DFT results

At the MACE-MPA-0 (machine-learned potential) level, Hf₈NiGe₃ [P422] (applied [100]–[001] shear of +4.5%) shows an energy difference ΔE with respect to the unstrained lattice of 9.423 meV atom⁻¹ and a τ of 3.502 GPa.

According to r²SCAN, A15 Zr₃Au [Pm3̄n] ((111) in-plane biaxial strain of -1.5%) (remark: doubtful) has an energy difference ΔE with respect to the unstrained lattice of 4.991 meV atom⁻¹.

At the MACE-MPA-0 (machine-learned potential) level, NbTe₄ [P4/mcc] ((100) in-plane biaxial strain of +0.75%) shows an energy difference ΔE with respect to the unstrained lattice of 0.880 meV atom⁻¹ and a half-trace of the in-plane stress tensor (compression negative) of 0.631 GPa.

According to SevenNet-0 (machine-learned potential), SbInF6 [R-3] (-0.75% biaxial strain in the (0001) plane) (remark: doubtful: it relaxed to a cell whose proportions differ from the given one's by over 8%) has an energy difference ΔE with respect to the unstrained lattice of 0.068 meV atom⁻¹ and a half-trace of the in-plane stress tensor (compression negative) of -0.084 GPa.

At the GGA-PBEsol level, Ge₅SnS₅Se [P3m1] ((101̄0) in-plane biaxial strain of -4.5%) (remark: doubtful: the cells may differ in a second way, such as a distortion that only some of them made, so their differences needn't come from the stated change) shows an energy difference ΔE with respect to the unstrained lattice of 20.75 meV atom⁻¹ and a half-trace of the in-plane stress tensor (compression negative) of -4.433 GPa.

According to PET-OMat-S (machine-learned potential), BiTe [Fm3̄m] (+1.5% (001) biaxial strain, out-of-plane dimension fixed) has an energy difference ΔE with respect to the unstrained lattice of 5.085 meV atom⁻¹ and a half-trace of the in-plane stress tensor (compression negative) of 1.305 GPa.

According to r²SCAN, LuAgO₂ [P6₃/mmc] (applied [0001]–[11̄00] shear of +2.25%) has an energy difference ΔE with respect to the unstrained lattice of 0.172 meV atom⁻¹ and a τ of 0.173 GPa.

According to MACE-MPA-0 (machine-learned potential), Ru₃Ir₄Co [Amm2] (+3% axial strain along [100] at fixed cross-section) has an energy difference ΔE with respect to the unstrained lattice of 20.60 meV atom⁻¹ and a σ_uniaxial (tensile > 0) of 15.32 GPa.